DFT results

According to PBEsol, Pt4Ni5PdCu2 (I4mm) has an E_mix (ref. Pt2Pd3Cu and Pt2Ni3Cu, both P4/mmm) of -3.178 meV atom⁻¹, a Poisson's ratio (Hill) of 0.324, an isotropic aggregate V_P of 4.913 km s⁻¹, a shear sound speed (polycrystalline) of 2.507 km s⁻¹ and a Debye temperature from elastic wave velocities of 359.8 K.